Q: What does r²SCAN+rVV10 give for MgCN2(100) in I-42d?
A: The ionization energy is 4.42 eV.

Task: estimate the r²SCAN+rVV10 result for K2PrSbS4(100) in P2/c (remark: 4f levels left out).
Answer: ionization energy 5.68 eV

Q: What does r²SCAN+D4 give for TiSe5(010) in Cmcm?
A: The ionization energy is 4.87 eV.

Task: estimate the r2SCAN meta-GGA result for CaV2O6(20-21) in P-3.
Answer: ionization energy 7.62 eV

Task: estimate the r²SCAN+rVV10 result for KRhSe2(10-14) in R-3m.
Answer: ionization energy 4.14 eV

Q: What does r2SCAN meta-GGA give for CaTiSiO5(100) in C2/c?
A: The ionization energy is 6.90 eV.

Q: What does r²SCAN+rVV10 give for CsAgCdTe2(001) in Pnma?
A: The ionization energy is 4.62 eV.

Q: What does r²SCAN+rVV10 give for the (310) surface of CF4 in I-43m?
A: The ionization energy is 10.84 eV.

Task: estimate the r2SCAN meta-GGA result for Sn4S5(101) in I4/m.
Answer: ionization energy 4.90 eV

Task: estimate the r²SCAN+rVV10 result for PbSe4(001) in P212121.
Answer: ionization energy 4.95 eV

Q: What does r2SCAN meta-GGA give for the (100) surface of CdAs2 in Pna21?
A: The ionization energy is 4.76 eV.

Q: What does r2SCAN meta-GGA give for ZnSnO2(010) in Pca21?
A: The ionization energy is 5.65 eV.